First-principles data

crystal  case  method  remark  result
α-cristobalite SiO2(101) with a surface NH2 density of 4.9 nm⁻²  band of the N-C stretch of CH3 bonded to N (mixed with the C-C stretch of CH3 bonded to C; the lower in wavenumber of 2 such; one mode per cell) at the reacting site after the step N-H* + Hf(NEtMe)4 → N-Hf(NEtMe)3* + HNEtMe, cell area 1.6 nm²  r²SCAN+rVV10  such values missed their lab check in r2SCAN+rVV10; one of several forms of this termination; the product may have lower forms  harmonic normal-mode frequency 987 cm-1
otherwise H-terminated Si(001)-2×1  band of the rock of GeH3 bonded to Si (mixed with the motion of the slab's own bonds; 4 modes per cell) at the reacting site after the step Ge2H6(g) → GeH3* + GeH3* (at the two atoms of one dimer (bare Si and bare Si)), cell area 2.4 nm²  DFT-PBEsol  the product may have lower forms  harmonic vibrational frequency (intensity-weighted average) 451 cm-1